Computed values

[optB88-vdW] C8H10N2 in P21/c: me* = 1.65 mₑ
[DFT (r2SCAN)] Sr2BaO3 in C2/c (remark: doubtful): me* = 0.52 mₑ
[HLE17] monoclinic ZrO2 in P21/c: me* = 1.84 mₑ
[TASK] InAl4PSb4 in I-4, at 1 GPa: me* = 0.30 mₑ
[DFT (PBEsol)] RbK2Cu3As2 in R-3m: me* = 0.33 mₑ
[rSCAN] AgRbCsSb in P21/m: me* = 0.48 mₑ
[HSE03] CrLiKO4 in I-4, (001)-plane biaxial strain: +2%, cell clamped out of plane: me* = 3.92 mₑ
[HSE06+D3(BJ)] C12H10Cl2HgN2O4 in P-1: me* = 6.03 mₑ
[r2SCAN+rVV10] C6HBr2N3O6 in C2 (remark: doubtful): me* = 3.76 mₑ
[DFT (PBEsol)] Zn3PbSSe3 in Pmm2, ε = +1.5% along [010], all other strain components zero: me* = 0.28 mₑ
[r2SCAN+D3(BJ)] SnMgO3 in P4mm, with the lattice vectors of MgTiO3: me* = 0.28 mₑ
[TASK] Zn2CdPbSe4 in P3m1: me* = 0.86 mₑ
[OFR2] Ag2Se in Cmcm, on the lattice of Ag2S: me* = 0.19 mₑ; vs measured: unstrained Ag2Se (P212121): electron mass = 0.19 m_e (in equilibrium with silver)
[r2SCAN+rVV10] GaI2 in Cm: me* = 1.00 mₑ
[r2SCAN+D4] C8H7NSe2 in P21: me* = 8.11 mₑ
[rev-vdW-DF2] C6Br3Cl3 in C2/c: me* = 0.63 mₑ
[HSE06+D3] SnTeS4 in P2/m, shear strain of +3% between the [100] and [010] directions: me* = 0.45 mₑ
[DFT (PBEsol)] GaCuMg2Se4 in I-4, under an applied pressure of 6 GPa: me* = 0.15 mₑ
[DFT (PBEsol)] CdPb3SeTe3 in Cm, (001)-plane biaxial strain: +3%, cell clamped out of plane: me* = 0.17 mₑ
[DFT (LDA)] C6H4FNO2 in P-1, under an applied pressure of 1.5 GPa: me* = 2.07 mₑ
[DFT (r2SCAN)] GaAl6P4As3 in R3m, +0.8% equibiaxial strain in (0001): me* = 0.34 mₑ
[TPSS] BiLiO2 in P4/nmm: me* = 0.21 mₑ
[mBJ] SnAlAuSe4 in I-4: me* = 0.25 mₑ
[HISS] Ni2AgIO6 in R3 (remark: not the ground state): me* = 0.38 mₑ